Within r²SCAN, an O atom (bonded to 2 In and 1 Ga; 3.92 Å from the defect) at an O vacancy holding two H (charge +2; as one H on metal and a hydroxyl; the missing O was bonded to 2 In, 1 Ga and 1 Zn; nearest metals Ga at 2.0 Å, In at 2.2 Å, Zn at 2.5 Å, In at 2.5 Å and Zn at 3.2 Å) in amorphous InGaZnO4 (a-InGaZnO4) (remark: such values missed their lab check; a learned potential made the glass) is found to have a quadrupole coupling C_Q of ¹⁷O of 4.04 MHz and a field-gradient asymmetry η of 0.72.